Simulation summary

Calculations on the reaction Ru(cyclo[C(CHCH3)CHCHCHCH])(EtCp)* → Ru(EtCp)* + cyclo[C(CHCH3)CHCHCHCH]* on Ru(0001) with harmonic transition-state theory on r2SCAN+rVV10//rev-vdW-DF2 (remark: the same calculation in rev-vdW-DF2 missed its lab check on barriers) yield a log10 of the forward rate constant in s⁻¹ (200 °C) of 11.8, a log10 of the forward rate constant in s⁻¹ (300 °C) of 12.1, a log10 of the forward rate constant in s⁻¹ (400 °C) of 12.3 and a log10 of the backward rate constant in s⁻¹ (300 °C, per site at unit coverages) of 3.5.

With harmonic transition-state theory on optB88-vdW//rev-vdW-DF2, we obtain for CH2NH2* → CHNH2* + H* on Mo(111) (remark: the same calculation in rev-vdW-DF2 missed its lab check on barriers) a log10 of the forward rate constant in s⁻¹ (200 °C) of 7.1, a log10 of the forward rate constant in s⁻¹ (300 °C) of 8.2, a log10 of the forward rate constant in s⁻¹ (400 °C) of 8.9 and a log10 of the backward rate constant in s⁻¹ (300 °C, per site at unit coverages) of 7.0.